According to PBE, NbVO₅ [Cc, monoclinic] (uniaxially strained by +4.5% along [001], zero transverse strain) has a mean NN distance of 1.781 Å, a shortest bond length from Nb to its first coordination sphere of 1.818 Å and a longest Nb–X distance (X = first-shell neighbor) of 2.307 Å.

According to PBE, an atomically thin sheet of InSbTe₃ has a mean NN distance of 2.978 Å, a thickness d from the bottommost to the topmost atom of 7.250 Å, a lattice parameter along the a axis of 4.318 Å, a lattice parameter b of 7.339 Å and a mean bond length between the In site and its 6 nearest neighbours of 3.035 Å.

According to PBE, InBi [F-43m] (-2.4% biaxial strain in the (110) plane, other dimensions held) has a mean NN distance of 2.917 Å, a shortest bond length from In to its first coordination sphere of 2.917 Å and a longest In–X distance (X = first-shell neighbor) of 2.925 Å.

At the PBE level, Zn₄SbB₃O₁₀ [Cm, monoclinic] (uniaxially strained by +3% along [100], zero transverse strain) shows a mean NN distance of 1.594 Å, a shortest bond length from B to its first coordination sphere of 1.380 Å and a longest B–X distance (X = first-shell neighbor) of 1.401 Å.

At the r²SCAN level, an atomically thin sheet of InF shows a mean NN distance of 2.304 Å, a thickness d from the bottommost to the topmost atom of 3.173 Å, a lattice parameter along the a axis of 4.558 Å, a lattice parameter b of 5.751 Å and a mean bond length between the In site and its 5 nearest neighbours of 2.693 Å.

At the PBEsol level, BaPd₂Sb₂ [P4/mmm, tetragonal] (keeping the BaPd₂As₂ lattice) shows a mean NN distance of 2.759 Å and a mean bond length between the Sb site and its 6 nearest neighbours of 2.682 Å.

According to PBEsol, Li₃As [P6₃/mmc, hexagonal] (keeping the Li₃P lattice) (remark: doubtful) has a mean NN distance of 2.466 Å.

At the PBE level, NiCr₂Se₄ [Fd-3m, cubic] (uniaxially strained by +1.5% along [001], zero transverse strain) (remark: doubtful) shows a mean NN distance of 2.398 Å, a shortest bond length from Ni to its first coordination sphere of 2.346 Å and a longest Ni–X distance (X = first-shell neighbor) of 2.346 Å.

According to PBEsol, an atomically thin sheet of WS₂ (isotropic in-plane strain of +1.2%) has a mean NN distance of 2.407 Å, a thickness d from the bottommost to the topmost atom of 3.110 Å, a shortest bond length from W to its first coordination sphere of 2.407 Å and a longest W–X distance (X = first-shell neighbor) of 2.407 Å.

At the PBEsol level, Ni₃Ag₃Sn₂ [P4mm, tetragonal] ([110], [001] shear strain component = +4.5%) shows a mean NN distance of 2.623 Å, a shortest bond length from Sn to its first coordination sphere of 2.534 Å and a longest Sn–X distance (X = first-shell neighbor) of 3.194 Å.

At the PBEsol level, an atomically thin sheet of SnSSe (isotropic in-plane strain of +1%) shows a mean NN distance of 2.633 Å, a thickness d from the bottommost to the topmost atom of 3.035 Å, a shortest bond length from Se to its first coordination sphere of 2.692 Å and a longest Se–X distance (X = first-shell neighbor) of 2.692 Å.

At the rev-vdW-DF2 level, InAgO [Pma2, orthorhombic] (uniaxially strained by +1.6% along [010], zero transverse strain) shows a mean NN distance of 2.151 Å, a shortest bond length from In to its first coordination sphere of 2.164 Å and a longest In–X distance (X = first-shell neighbor) of 2.181 Å.

At the PBE level, KLaHf₂Se₆ [P4/mmm, tetragonal] (keeping the KLaRu₂Se₆ lattice) shows a mean NN distance of 2.667 Å and a mean bond length between the Hf site and its 6 nearest neighbours of 2.497 Å.

According to r²SCAN, an atomically thin sheet of ordered W₀.₇₅Mo₀.₂₅S₁.₇₅Te₀.₂₅ (isotropic in-plane strain of +2.4%) has a mean NN distance of 2.445 Å, a thickness d from the bottommost to the topmost atom of 3.542 Å, a shortest bond length from Mo to its first coordination sphere of 2.419 Å and a longest Mo–X distance (X = first-shell neighbor) of 2.441 Å.

At the PBE level, ordered In₀.₄Ga₀.₂Al₀.₄Sb [Imm2, orthorhombic] ([010], [100] shear strain component = +3%) shows a mean NN distance of 2.725 Å, a shortest bond length from In to its first coordination sphere of 2.833 Å and a longest In–X distance (X = first-shell neighbor) of 2.864 Å.

According to rev-vdW-DF2, GeS [Pnma, orthorhombic] (keeping the GeSe lattice) has a mean NN distance of 2.436 Å and a mean bond length between the S site and its 3 nearest neighbours of 2.499 Å.